PBEsol gives substitutional Zr on the Al site in wurtzite aluminum nitride (charge -1, 2 unpaired electrons) (remark: from a small supercell, whose images affect the defect strongly) a smallest eigenvalue of the on-site force-constant matrix of Zr of 12.8 eV/Å², a Zr self-force constant in the principal direction of intermediate stiffness of 25.0 eV/Å² and an on-site IFC of Zr (stiffest axis) of 25.0 eV/Å².